- K2Pt2Ge in P-3m1: optB86b-vdW magnetic moment 0.00 μB/atom
- chalcostibite CuSbS₂: HSE06 calculated least direct gap 1.60 eV, calculated band gap with spin-orbit coupling 1.56 eV [lab value: smallest direct gap = 1.6 eV (300 K, optical absorption), band gap = 1.5 eV (direct, p-type)]
- Fe₈O₉ in P-1: r²SCAN+U bulk modulus 157 GPa
- La₂PtSi in Amm2: r2SCAN volume 25.9 Å³/atom
- Ni₃Cu₇ in R-3m: r²SCAN+rVV10 mean surface energy of the equilibrium shape 2.048 J/m², flatness of the equilibrium shape 1.05, elongation of the equilibrium shape 1, formation energy of a 5 nm particle 0.201 eV per atom
- YMnW2O8 in P2: r²SCAN+U (remark: the magnetic order is undecided) magnetic moment 0.33 μB/atom
- MgPtO3 in R-3: r2SCAN hole self-trapping energy 0.08 eV, depth of the self-trapped hole's level 0.57 eV
- TiNb₄C₄ in C2/m, (101) facet: r2SCAN (remark: on (101), with the saddle 0.41 eV below the gas) barrier to splitting gaseous NH3 in r2SCAN 0.00 eV
- HfTa5C6 in C2/m, dilute Nd solute: r2SCAN heat of solution of Nd on Hf's site 1.30 eV, heat of solution of Nd on Hf's site at saturation 1.95 eV, change of volume by one atom of Nd on Hf's site 9.2 Å³
- CuHg₂InS₄ in Pmn2₁: the study of doping limits (r²SCAN, against HSE06's band edges) n-type doping limit below the conduction-band bottom -0.23 eV, p-type doping limit above the valence-band top 0.44 eV, higher doping limit 0.44 eV
- Ge2Sb2S5 in P-3m1: r2SCAN magnetic moment 0.00 μB/atom
- Ca4Al6O12S in I-43m: G0W0@r²SCAN calculated least direct gap by G0W0 with spin-orbit coupling 6.28 eV, calculated excess of the least direct gap over the band gap by G0W0 with spin-orbit coupling 0.00 eV